r2SCAN gives AgBiCs2 in Cmcm a V/N of 44.5 Å³/atom.
r2SCAN predicts that AlGaOs in Fdd2 has a V/N of 13.9 Å³/atom.
rev-vdW-DF2 predicts that As2LiSn2 in P-3m1 has a V/N of 24.9 Å³/atom.
r2SCAN+U gives Zn3FeO4 in C222 a V/N of 11.9 Å³/atom.
r2SCAN predicts that LaLiO7TiY2 in P21 has a V/N of 12.6 Å³/atom.
r2SCAN gives Al4Cr4NbV3 in P4mm a V/N of 14.3 Å³/atom.
r2SCAN predicts that Ca2PtGeP4 in C2/c has a V/N of 21.3 Å³/atom.
r2SCAN+rVV10 predicts that Bi4Se5 in P4/mmm has a V/N of 28.8 Å³/atom.
r2SCAN+rVV10 gives Ag4NiTe4 in Immm a V/N of 22.0 Å³/atom.
r2SCAN gives GdO4Ru in P-1 a V/N of 12.3 Å³/atom.
r2SCAN gives Ag3Ge2 in Pmma a V/N of 19.8 Å³/atom.
r2SCAN gives BaTi18N18 in Cmmm (no spin) a V/N of 10.8 Å³/atom.